Simulation summary

* FePbTi (space group Cmcm): PBEsol lattice constant a 4.502 Å, lattice constant b 7.777 Å, lattice constant c 5.507 Å, density 10.71 g/cm³, mean distance to the nearest neighbour 2.648 Å
* MoNi4V (space group Pmmn): r²SCAN lattice constant a 3.603 Å, lattice constant b 7.579 Å, lattice constant c 5.078 Å, density 9.140 g/cm³, mean distance to the nearest neighbour 2.507 Å